First-principles data

TaGaBa$_{2}$O$_{6}$ in P4/mmm, No. 123, -1.2% equibiaxial strain in (100) | MACE-MPA-0 (machine-learned potential) | energy relative to the unstrained cell: 3.342 meV/atom | mean in-plane stress, positive in tension: -3.302 GPa
rutile-type zirconium dioxide in P4$_{2}$/mnm, No. 136 | r2SCAN meta-GGA | hole mass (harmonic mean over directions): 1.944 m_e
PbSi$_{5}$ in P$\bar{1}$, No. 2 | PET-OMat-S (machine-learned potential) | lowest optical phonon at the zone centre (negative if imaginary): 29.53 cm⁻¹
Mn$_{4}$CuLiS$_{8}$ in F$\bar{4}$3m, No. 216 | DFT (PBE) | density of states within about 0.4 eV of the Fermi level: 0.461 states/eV per atom | spin polarisation near the Fermi level: -72.40 % | largest spin moment on one atom: 2.462 μB
Au$_{5}$Ag$_{9}$ in P3m1, No. 156 | DFT (PBE) (remark: doubtful: it includes the strain energy of another functional's geometry) | formation energy: 0.01 eV per atom
CuYOS in Pmm2, No. 25, +2.4% equibiaxial strain in (001) | DFT (PBEsol) | energy relative to the unstrained cell: 11.03 meV/atom
boron subphosphide in R$\bar{3}$m, No. 166, at 3 GPa | MACE-MPA-0 (machine-learned potential) | volume: 8.8 Å³ per atom
Al$_{2}$PdRu in P4/mmm, No. 123 | SevenNet-0 (machine-learned potential) (remark: without LO-TO splitting) | highest zone-center phonon: 362 cm⁻¹
SnZnO$_{2}$ in Pm, No. 6 | r2SCAN meta-GGA | shortest distance from Sn to its first shell of neighbours: 2.103 Å | longest distance from Sn to its first shell of neighbours: 2.301 Å
MnCo$_{2}$Fe$_{3}$ in P$\bar{3}$m1, No. 164 | DFT-LDA | volume: 10.4 Å³ per atom
Bi$_{3}$SbTe$_{6}$ in R3m, No. 160, -1% equibiaxial strain in (001) | PET-OMat-S+D3(BJ) (machine-learned potential) | volume: 33.1 Å³ per atom
PtHfSe$_{4}$ in P$\bar{3}$m1, No. 164 | PBE+D3(BJ) (remark: without LO-TO splitting) | highest zone-center phonon: 228 cm⁻¹
MgCaGe in F$\bar{4}$3m, No. 216, -1% equibiaxial strain in (111) | DFT (PBEsol) | volume: 24.9 Å³ per atom
Ga$_{2}$InScO$_{6}$ in R3, No. 146 | DFT (PBEsol) | formation energy: -2.26 eV per atom
hafnium disulfide in P6$_{3}$mc, No. 186 | PBE+D3(BJ) | bulk modulus: 40 GPa; vs observed: HfS2 (P-3m1): bulk modulus = 31.9 GPa
Cd$_{3}$SSe$_{2}$ in I$\bar{4}$m2, No. 119 | DFT (PBE) | calculated smallest direct gap: 0.734 eV